DFT results

wurtzite GaN with Sc on 50% of the cation sites, (0001) film at 0% biaxial strain, one quasi-random Ga24Sc24N48 cell; r2SCAN+rVV10; volume per cation site 25.26 Å³; c/a ratio 1.507; mean internal parameter u 0.3997; mean in-plane stress (positive if tensile) 0.0 GPa
W2B [I4/mcm]; rev-vdW-DF2 (remark: not checked against measurements); formation energy -0.3 eV/atom; vs experiment: formation enthalpy = -66.9 kJ/mol, or -0.231 eV/atom (tetragonal, 298 K)
hexagonal La$_{2}$O$_{3}$, (N$_{\mathrm{O}}$ + Vac$_{\mathrm{O}}$) complex, -1 charge state, at the O site coordinated by 6 La (2.73 Å) and the one coordinated by 4 La (2.37–2.45 Å); DFT-r2SCAN (remark: such values missed their lab check, which had only other elements); initial-state La 3d binding-energy shift from the perfect crystal (mean over 2 atoms 2.0 Å from the defect's centre) -0.49 eV; initial-state La 3d binding-energy shift from the perfect crystal (one atom 2.9 Å from the defect's centre) -0.17 eV; initial-state La 3d binding-energy shift from the perfect crystal (one atom 3.4 Å from the defect's centre) -0.36 eV; initial-state La 3d binding-energy shift from the perfect crystal (one atom 3.5 Å from the defect's centre) -0.25 eV; initial-state La 3d binding-energy shift from the perfect crystal (one atom 3.7 Å from the defect's centre) -0.32 eV; initial-state La 3d binding-energy shift from the perfect crystal (mean over 2 atoms 4.0 Å from the defect's centre) -0.22 eV
Ga + Bi system (two neutral atoms in free space), lowest state found, a positive value means Bi is the positive end of the dipole; scalar-relativistic r2SCAN; dipole moment (1.4 Å apart) -0.12 D; dipole moment (1.5 Å apart) -0.32 D; dipole moment (1.6 Å apart) -0.51 D; dipole moment (1.8 Å apart) -0.87 D; dipole moment (2 Å apart) -1.16 D; dipole moment (2.2 Å apart) -0.32 D
polar orthorhombic (Pca21) Hf0.5Zr0.5O2 with Al on 6.25% of the cation sites and compensating vacancies on 1.56% of the O sites, (111) film at +2% biaxial strain, one quasi-random Hf15Zr15Al2O63 cell; DFT-r2SCAN (remark: not checked against measurements); lattice constant a 5.292 Å; lattice constant b 5.083 Å; lattice constant c 5.075 Å
amorphous InGaZnO$_{4}$ generated with a cooling rate of 3 K/ps, O atom (bonded to 1 In and 3 Zn at 2.03 to 2.33 Å), pristine, quenched model 5; DFT-r2SCAN (remark: such values missed their lab check; a learned potential made the glass); quadrupole coupling C_Q of ¹⁷O -2.26 MHz; field-gradient asymmetry η 0.84
w-Zn$_{0.67}$Mg$_{0.33}$O with 8.33% Y and 4.17% compensating vacancies on the cation sublattice, no applied stress, one SQS realization with cell contents Zn$_{26}$Mg$_{16}$Y$_{4}$O$_{48}$; DFT-r2SCAN (remark: the same calculation in r2SCAN+rVV10 missed its lab check); optical permittivity perpendicular to c 3.58; optical permittivity along c 3.66
monoclinic HfO2(010) between Mo(110) electrodes with 5.6 more O per nm², O atom (bonded to 2 Hf at 2.01 to 2.16 Å and 1 Mo at 2.14 Å; 2.1 Å into the monoclinic HfO2(010) from the electrode's outer plane) in a stack; PBEsol ΔSCF on r2SCAN geometries (remark: atoms' shifts narrowly missed their lab check; one small model of the interface; the oxide's binding energies are probably too high); core-level O 1s binding energy (from the Fermi level, calibrated to one measured line) 530.23 eV
solid Al(NH3)Cl3, molecular crystal, space group Pbca, 8 formula units per primitive cell; rev-vdW-DF2 (remark: this method missed its lab check on differences between like compounds; probably too high, as the crystal has no thermal expansion or disorder); sublimation entropy at 298 K and 1 bar 184 J/(mol K)
zinc-blende SiC, Sb$_{\mathrm{Si}}$; DD-RSH-CAM; distance from the Sb atom to its nearest neighbour, C (charge +1) 2.05 Å; displacement of the Sb atom from the lattice site (charge +1) 0.00 Å
amorphous mixed oxide of indium, gallium and zinc in the atomic proportions 3:1:2, H atom (neighbours Zn at 1.66 Å (which has 4 O), In at 1.98 Å (4 O); nearest O at 2.50 and 2.61 Å) at interstitial H (charge -1; as H on metal; nearest metals Zn at 1.7 Å, In at 2.0 Å, Ga at 2.9 Å, Zn at 2.9 Å and Zn at 3.2 Å); DFT-r2SCAN (remark: such values missed their lab check, which had only other elements; a learned potential made the glass; usually not the lowest form at this charge); quadrupole coupling C_Q of ²H 0.042 MHz; field-gradient asymmetry η 0.76
transition state of the gas-phase ligand exchange Pt(MeCp)(CH3)3 + SiH2Cl2 → Pt(MeCp)(CH3)2Cl + SiH2ClCH3, on the singlet potential energy surface; ωB97X-D3(BJ); Pt-C distance (breaking bond) 2.71 Å; Pt-C Mayer bond order (breaking bond) 0.19; Si-Cl distance (breaking bond) 2.52 Å; Si-Cl Mayer bond order (breaking bond) 0.49; Pt-Cl distance (forming bond) 3.03 Å; Pt-Cl Mayer bond order (forming bond) 0.35
Nb + Sb system (two neutral atoms in free space), lowest state found, a positive value means Sb is the positive end of the dipole; scalar-relativistic r2SCAN; dipole moment (0.35 Å apart) -4.03 D; dipole moment (0.4 Å apart) -1.37 D; dipole moment (0.45 Å apart) -2.45 D; dipole moment (0.5 Å apart) -3.66 D; dipole moment (0.6 Å apart) -4.94 D; dipole moment (0.7 Å apart) -4.47 D
a shorted capacitor of wurtzite Al0.67Sc0.33N (0001) on Ti-ended TiN(111) and under Al(111), 8 cation planes thick, ordered alloy with zigzag chains of the rarer cation, rock-salt TiN and fcc Al strained to fit the film, abrupt single-domain model, polarized away from the top interface; r2SCAN+rVV10 (remark: not checked against measurements; the bottom electrode is strained by up to 5.6%; an electrode reconstructed); out-of-plane polarization in the film's middle as a share of the bulk's 105 %
amorphous Si$_{40}$O$_{40}$N$_{18}$C$_{10}$H$_{14}$ cell representing SiOCN with 11 at.% H, reaction Si-O + HF → Si-F + H-O of one molecule with one Si-O bond, at one 1.64 Å bond picked for a low product, with the attacked Si bonded to 3 O and 1 C, and the leaving O to 2 Si at an angle of 144° to the bond, in the product; r2SCAN+rVV10 (remark: the glass is a bond-switching model); Bader charge of the attacked Si 3.12 e; Bader charge of the leaving O -1.44 e; Bader charge of the molecule's F -0.87 e; Bader charge of the transferred H 0.64 e
H$_{2}$S adsorbed on the amorphous Al$_{2}$O$_{3}$ surface carrying 7.2 OH per square nanometre, non-dissociative adsorption, θ = 0.90 nm⁻²; r2SCAN+rVV10 (remark: one small patch, and a learned potential made the glass; the surface is metastable, as it has a lower form); net Bader charge on the adsorbate 0.00 e; vacuum level shift on adsorption 0.36 eV
proton dissociation step [Ru(C$_{6}$H$_{5}$N$_{3}$)(H$_{2}$O)$_{5}$]^3+ <=> [Ru(C$_{6}$H$_{5}$N$_{3}$)(OH)(H$_{2}$O)$_{4}$]^2+ + H^+ in water, ligand, in any protonation state: benzotriazole; r2SCAN-D4/SMD//B3LYP-D4 with 12 explicit outer waters (remark: the same calculation in ωB97M-V/SMD missed its lab check; the method's mean absolute error on like measurements is 2.6 log units; a structure keeps a stray imaginary mode); pKa at 25 °C -4.7
non-resonant production of the fragment ion pair Sr⁺ + OH⁻ by electron impact on gaseous Sr(OH); CCSD(T)//ωB97X-D3(BJ) (remark: not checked against measurements); thermochemical threshold energy at 0 K 7.93 eV
fluorinated bixbyite In2O3(111), with 3.4 F per nm², ligand transfer F* + Si(CH3)3(NMe2) → NMe2* + SiF(CH3)3, which hands NMe2 to a top In atom (originally bonded to 3 O and 3 F), 1.78 nm² cell; r2SCAN+rVV10 (remark: this method missed its lab check on barriers; a higher saddle may lie on the way; includes a rearrangement after desorption; the barrier may be largely the molecule's release from another site); overall barrier (largest rise from any state to a later one, desorption included) 1.78 eV
hydroxylated monoclinic ZrO$_{2}$($\bar{1}$11) with 4.5×10¹⁴ cm⁻² bridging OH groups, reaction O-Zr(C5H5)(NMe2)2* + H2O → O-Zr(C5H5)(NMe2)(OH)* + HNMe2 (co-reactant's ligand exchange; following O-H* + ZrCp(NMe2)3 → O-Zr(C5H5)(NMe2)2* + HNMe2; the grafted Zr is bonded to two O of the surface), 1.33 nm² supercell; RPBE//r2SCAN+rVV10 (remark: r2SCAN+rVV10 missed its lab check on barriers; a higher saddle may lie on the way; the barrier may be largely the molecule's release from another site); activation barrier (from the adsorbed state) 1.60 eV; transition-state energy (relative to the separated reactants) 1.14 eV; reverse barrier (from the adsorbed products) 1.00 eV
wurtzite-type Al$_{0.75}$Sc$_{0.25}$N substituted with beryllium on 12.5% of the cation sites and compensating nitrogen vacancies on 4.17% of the nitrogen sites, fully relaxed, single Al$_{30}$Sc$_{12}$Be$_{6}$N$_{46}$ SQS, single domain; r2SCAN+rVV10 (remark: this method missed its lab check; functionals disagree widely); piezoelectric constant d33 17.3 pm/V; piezoelectric constant d33,f of a clamped film (along c) 9.54 pm/V
the gas-phase dissociation P(tBu)⁺ (rearranged) → P⁺ + tBu; ωB97M-V//ωB97X-D3(BJ) (remark: not checked against measurements; unsure, as CCSD(T) disagrees); dissociation energy at 0 K 5.71 eV
α-cristobalite SiO$_{2}$(101) slab terminated by 2.4 Me3SiO and 2.4 OH groups per nm² of surface, N atom (in N2O; bonded to N and O) of reacted N2O (turned into CH3N2O (with CH3 from the slab, on Si)), at a coverage of 0.61/nm²; r2SCAN ΔSCF on r2SCAN+rVV10 geometries (remark: its lab check passed, but had no case like this; one of several forms of this termination; other products may be lower); core-level N 1s binding energy (from the vacuum level of the adsorbate-free surface, calibrated to one measured line) 406.82 eV
Ti$_{2}$N [P4$_{2}$/mnm, no. 136], Ge solute, element-rich limits at μ$_{i}$ = μ$_{i}$(pure element) or where a vacancy formation energy reaches zero, other compounds neglected; optB86b-vdW on r2SCAN geometries (remark: the same calculation in r2SCAN missed its lab check; this route is in doubt); equilibrium activation energy of diffusion by Ti vacancies, from its most stable site (Ti-rich) 7.11 eV; equilibrium activation energy of diffusion by Ti vacancies, from its most stable site (N-rich) 3.17 eV